Simulation summary

When Ca3Au4Ge2 (space group C2/m) is calculated with DFT-r2SCAN, the density of states within about 0.2 eV of the Fermi level is 0.419 states/eV per atom.

When the (010) surface of MnFe4Ni (space group Amm2) (5.7 Å film) is calculated with DFT-HSE06, the density of states within about 0.2 eV of the Fermi level is 0.221 states/eV per atom, the spin polarisation near the Fermi level is -16.28 % and the largest spin moment on one atom is 4.202 μB.

When NbAu4Ag (space group P4/mmm) is calculated with r²SCAN-L, the density of states within about 0.2 eV of the Fermi level is 0.500 states/eV per atom.

When LaNb2Al4 (space group I4/mmm) is calculated with DFT-PBEsol, the density of states within about 0.2 eV of the Fermi level is 0.798 states/eV per atom, the shear modulus (Hill average) is 57.52 GPa, the Young's modulus (Hill average) is 146.5 GPa, the elastic constant C11 is 191.2 GPa, the elastic constant C12 is 78.39 GPa and the elastic constant C13 is 70.23 GPa.

When the Ir3Ni (110) surface (space group Pmmm) (slab thickness = 6.5 Å) is calculated with DFT-PBEsol, the density of states within about 0.2 eV of the Fermi level is 1.520 states/eV per atom.

We ran HISS on a (101) slab of ScAgAs2 (around 11 Å in thickness, indices relative to the ordered structure's axes) and found that its density of states within about 0.2 eV of the Fermi level is 0.310 states/eV per atom.

We ran rev-vdW-DF2 on MoVSe4 (space group Pm) and found that its density of states within about 0.2 eV of the Fermi level is 0.635 states/eV per atom.

When the TaIr4Al5 (101) surface (space group P4/mmm) (slab thickness = 8.7 Å) is calculated with DFT-r2SCAN, the density of states within about 0.2 eV of the Fermi level is 0.391 states/eV per atom.

We ran DFT-HSE06 on a (100) slab of MgLa2P2 (around 12 Å in thickness, indices relative to the ordered structure's axes) and found that its density of states within about 0.2 eV of the Fermi level is 0.325 states/eV per atom.

We ran HSE12s on the Nb3Al2 (100) surface (space group P4/mbm) (slab thickness = 13.9 Å) and found that its density of states within about 0.2 eV of the Fermi level is 0.522 states/eV per atom.

When the WRhPtNi (100) surface (space group I-4m2) (slab thickness = 5.7 Å) is calculated with DFT-HSE06, the density of states within about 0.2 eV of the Fermi level is 0.614 states/eV per atom.

We ran DFT-HSE06 on HfCo2P2 (space group P-3m1) and found that its density of states within about 0.2 eV of the Fermi level is 0.479 states/eV per atom.

When the Sc3SiSe2 (010) surface (space group C2/c) (slab thickness = 5.7 Å) is calculated with DFT-PBEsol, the density of states within about 0.2 eV of the Fermi level is 0.585 states/eV per atom.

We ran DFT-PBEsol on the (101) surface of Sr5Mg4Zn (space group P4/mmm) (8.0 Å film) (remark: doubtful) and found that its density of states within about 0.2 eV of the Fermi level is 1.262 states/eV per atom.

We ran WC on MgY2 (space group P4/mmm) and found that its density of states within about 0.2 eV of the Fermi level is 1.387 states/eV per atom.

When the Heusler MgNi2Sb (110) surface (slab thickness = 10.8 Å) is calculated with r²SCAN+rVV10, the density of states within about 0.2 eV of the Fermi level is 0.519 states/eV per atom.

When the MnIr2Al4 (0001) surface (space group R-3m) (slab thickness = 20.1 Å) is calculated with DFT-HSE06, the density of states within about 0.2 eV of the Fermi level is 0.268 states/eV per atom, the spin polarisation near the Fermi level is -39.52 % and the largest spin moment on one atom is 3.948 μB.

We ran DFT-HSE06 on the Hf3MoRu2 (110) surface (space group P4/mmm) (slab thickness = 4.5 Å) and found that its density of states within about 0.2 eV of the Fermi level is 0.605 states/eV per atom.

We ran DFT-r2SCAN on a (110) slab of TaNbSi (~9 Å slab cut parallel to the {112} planes of the tetragonal parent structure) and found that its density of states within about 0.2 eV of the Fermi level is 0.687 states/eV per atom.

We ran MS-B86bl on the (100) surface of SrPd2Sb2 (space group P4/nmm) (13.9 Å film) and found that its density of states within about 0.2 eV of the Fermi level is 0.463 states/eV per atom.

We ran HISS on the CaCu2Al2 (100) surface (space group I4/mmm) (slab thickness = 4.1 Å) (remark: doubtful) and found that its density of states within about 0.2 eV of the Fermi level is 0.453 states/eV per atom.

We ran DFT-PBEsol on a (100) slab of MoAlSb (around 9 angstroms thick, outermost aluminum swapped out for gallium) and found that its density of states within about 0.2 eV of the Fermi level is 0.762 states/eV per atom.

We ran SG4 on LaCu2 (space group I41/amd) and found that its density of states within about 0.2 eV of the Fermi level is 0.666 states/eV per atom.

We ran DFT-r2SCAN on the Ti5In4 (110) surface (space group I4/mmm) (slab thickness = 7.1 Å) and found that its density of states within about 0.2 eV of the Fermi level is 1.139 states/eV per atom.

When the (110) surface of MgNbPt2 (space group P4/mmm) (6.1 Å film) is calculated with optB88-vdW, the density of states within about 0.2 eV of the Fermi level is 0.542 states/eV per atom.

When the Ag7In3 (100) surface (space group C2/m) (slab thickness = 7.3 Å) is calculated with r²SCAN+D3(BJ)-ATM, the density of states within about 0.2 eV of the Fermi level is 0.453 states/eV per atom.

We ran MS-B86bl on the (010) surface of Au3In2Sn (space group P21/m) (7.7 Å film) (remark: doubtful) and found that its density of states within about 0.2 eV of the Fermi level is 0.397 states/eV per atom.

When the Ir2CuO6 (100) surface (space group P42/mnm) (slab thickness = 8.9 Å) is calculated with SOGGA, the density of states within about 0.2 eV of the Fermi level is 0.649 states/eV per atom.

When La4Ir2Rh (space group C2/m) is calculated with DFT-r2SCAN, the density of states within about 0.2 eV of the Fermi level is 0.587 states/eV per atom.

We ran DFT-HSE06 on the (11-20) surface of SrYPt2P2 (space group P-3m1) (4.1 Å film) and found that its density of states within about 0.2 eV of the Fermi level is 0.254 states/eV per atom.

When AuCu2Zn (space group I-4m2) is calculated with DFT-r2SCAN, the density of states within about 0.2 eV of the Fermi level is 0.279 states/eV per atom and the mean Fermi velocity is 11.73 10⁵ m/s.

When the HfNbTi2O8 (100) surface (space group Cmmm) (slab thickness = 9.9 Å) is calculated with AM05, the density of states within about 0.2 eV of the Fermi level is 0.350 states/eV per atom, the spin polarisation near the Fermi level is 25.30 % and the largest spin moment on one atom is 0.566 μB.